the fragmentation of adsorbed Al(CH₂CHCH₂)(C₂H₅) into Al(CH₂CHCH₂) and C₂H₅ adspecies on Al-terminated Ni₂Al₃(10-11) was studied in harmonic transition-state theory on optB88-vdW//rev-vdW-DF2 (remark: the same calculation in rev-vdW-DF2 missed its lab check on barriers; the saddle has no imaginary mode on a rigid slab; the barrier may be too low, as DFT didn't follow the whole path), where its log10 of the forward rate constant in s⁻¹ (200 °C) equals 4.8, its log10 of the forward rate constant in s⁻¹ (300 °C) equals 6.5, its log10 of the forward rate constant in s⁻¹ (400 °C) equals 7.6 and its log10 of the backward rate constant in s⁻¹ (300 °C, per site at unit coverages) equals 4.6.